Simulation summary

- Ag2CdTiTe4 (I-42m), temperature: 300, bands: hse06, carriers: holes, doping: 19: AMSET without the carriers' screening of phonons (r2SCAN's bands fitted to HSE06's, with spin-orbit coupling) AMSET thermopower at 300 K for 10¹⁹ cm⁻³ hole doping 351 μV K⁻¹, AMSET power factor S²σ at optimal hole doping at 300 K 9.2 μW/(cm K²), maximum p-type power factor along the best axis at 300 K from AMSET 13.7 μW/(cm K²), ratio of the maximum p-type power factor along the best axis to the worst-axis power factor at the same carrier concentration (AMSET, 300 K) 82.7, peak p-type ZT at 300 K with an assumed lattice thermal conductivity 0.23
- cubic Co1 Si1 V1 (F-43m, no. 216), temperature: 300, bands: hse06, carriers: holes, doping: 19: AMSET without the carriers' screening of phonons (r2SCAN's bands fitted to HSE06's, with spin-orbit coupling) AMSET thermopower at 300 K for 10¹⁹ cm⁻³ hole doping 479 μV K⁻¹, AMSET power factor S²σ at optimal hole doping at 300 K 125.2 μW/(cm K²), maximum p-type power factor along the best axis at 300 K from AMSET 125.2 μW/(cm K²), ratio of the maximum p-type power factor along the best axis to the worst-axis power factor at the same carrier concentration (AMSET, 300 K) 1.0, peak p-type ZT at 300 K with an assumed lattice thermal conductivity 1.61